substitutional Ni at a lattice site 2.3 Å below the stepped Ru(10-15) surface
functional: RPBE on rescaled rev-vdW-DF2 geometries
remark: the same calculation in rev-vdW-DF2 missed its lab check on pure metals
formation energy of substitutional Ni with respect to elemental solid Ru and ferromagnetic bulk Ni: 0.29 eV
segregation energy relative to the equivalent site 3.9 Å below the surface (negative if this site is favored): -0.04 eV

hexagonal intermetallic BaPt5 (space group No. 191), cell and coordinates from the r²SCAN meta-GGA
functional: HSE06 + Boltzmann transport with a constant mean free path
remark: the same calculation in r2SCAN missed its lab check; the mean Hall coefficient's sign depends on the scattering that is assumed; may not be converged
Hall carrier concentration n_H at 295 K (from the magnitude of the mean R_H): 23.3 ×10²² cm⁻³
μ_H/λ at 295 K (mean free path λ in nm): 0.191 cm² V⁻¹ s⁻¹

layered hexagonal phase of GaN containing zinc at 16.7% and tantalum at 8.33% of the cation sites, constrained to stay flat, fully relaxed, single Ga36Zn8Ta4N48 SQS
functional: HSE06 on r2SCAN+rVV10 geometries
remark: this method missed its lab check
calculated VBM–CBM gap (counting any defect levels): 2.4 eV

Ga2O3 with an amorphous structure, Ga atom (bonded to 4 O; 3.36 Å from the defect) at interstitial H (charge -1; as H on metal; nearest metals Ga at 1.5 Å, Ga at 2.9 Å, Ga at 2.9 Å, Ga at 3.0 Å and Ga at 3.3 Å)
functional: HSE06 on r2SCAN geometries
remark: such values missed their lab check; a learned potential made the glass; usually not the lowest form at this charge; the sign means little, as η is near 1
⁷¹Ga quadrupole coupling C_Q (eQV_zz/h): 30.5 MHz